Computed values

At the PBEsol level, full-Heusler MnRh2Sb in No. 225 (remark: doubtful: the cell is unstable against strain in DFT) shows an elastic constant C11 of 84.47 GPa, an elastic constant C12 of 243.5 GPa and an elastic constant C44 of 83.68 GPa. At the MACE-MPA-0 (machine-learned potential) level, CdPd2Cu in Fm-3m shows an elastic constant C11 of 119.8 GPa, an elastic constant C12 of 121.0 GPa and an elastic constant C44 of 66.77 GPa. According to PBEsol, cubic ScZrIr2 in No. 225 (remark: doubtful: the cell is unstable against strain in DFT) has an elastic constant C11 of 150.8 GPa, an elastic constant C12 of 216.0 GPa and an elastic constant C44 of 77.41 GPa. According to MACE-MPA-0 (machine-learned potential), tetragonal LaSc2O4I in No. 123 (remark: doubtful: the cell is unstable against strain in DFT) has an elastic constant C11 of 177.3 GPa, an elastic constant C12 of 67.59 GPa, an elastic constant C13 of 10.36 GPa, an elastic constant C33 of 74.34 GPa and an elastic constant C44 of -16.25 GPa. According to PET-OMat-S (machine-learned potential), tetragonal Cu3ZnGa2 in No. 123 (remark: doubtful: the cell is unstable against strain in DFT) has an elastic constant C11 of 89.78 GPa, an elastic constant C12 of 98.91 GPa, an elastic constant C13 of 92.53 GPa, an elastic constant C33 of 149.9 GPa and an elastic constant C44 of 50.39 GPa. At the PET-MAD-S 1.6 (machine-learned potential) level, trigonal LaAgZnSb2 in No. 156 (remark: doubtful: the cell is unstable against strain in DFT) shows an elastic constant C11 of 98.43 GPa, an elastic constant C12 of 40.87 GPa, an elastic constant C13 of 37.30 GPa, an elastic constant C33 of 84.12 GPa and an elastic constant C44 of -0.50 GPa. According to SevenNet-0 (machine-learned potential), tetragonal GaAsO4 in No. 141 (remark: doubtful: the cell is unstable against strain in DFT) has an elastic constant C11 of 197.2 GPa, an elastic constant C12 of 105.2 GPa, an elastic constant C13 of 121.6 GPa, an elastic constant C33 of 350.3 GPa and an elastic constant C44 of -37.60 GPa. At the PET-MAD-S 1.6 (machine-learned potential) level, cubic Li6Ag2B in No. 225 shows an elastic constant C11 of 42.25 GPa, an elastic constant C12 of 17.44 GPa and an elastic constant C44 of -6.16 GPa. At the MEAM (force field) level, tetragonal MnFe2Ni3 in No. 123 (remark: doubtful: the cell is unstable against strain in DFT) shows an elastic constant C11 of 132.1 GPa, an elastic constant C12 of 202.3 GPa, an elastic constant C13 of 160.2 GPa, an elastic constant C33 of 183.8 GPa and an elastic constant C44 of 97.90 GPa. At the MACE-MPA-0 (machine-learned potential) level, tetragonal PtPdSi in No. 129 shows an elastic constant C11 of 208.9 GPa, an elastic constant C12 of 176.9 GPa, an elastic constant C13 of 158.0 GPa, an elastic constant C33 of 321.1 GPa and an elastic constant C44 of -29.42 GPa. According to MACE-MPA-0 (machine-learned potential), trigonal Pd3In2 in No. 164 has an elastic constant C11 of 96.73 GPa, an elastic constant C12 of 105.9 GPa, an elastic constant C13 of 50.10 GPa, an elastic constant C33 of 162.7 GPa and an elastic constant C44 of 16.33 GPa. At the PBEsol level, rhombohedral BaMoF6 in No. 166 (remark: doubtful: the cell is unstable against strain in DFT) shows an elastic constant C11 of 76.98 GPa, an elastic constant C12 of 56.18 GPa, an elastic constant C13 of 33.75 GPa, an elastic constant C33 of 96.39 GPa and an elastic constant C44 of -11.94 GPa.